Simulation summary

| Compound | Symmetry | Functional | Density [g/cm³] | Energy above competing phases [meV/atom] | Cohesive energy [eV/atom] |
|---|---|---|---|---|---|
| ilmenite-type CuVO₃ | R3̄ | r²SCAN+rVV10 | 5.54 | -21 | 5.49 |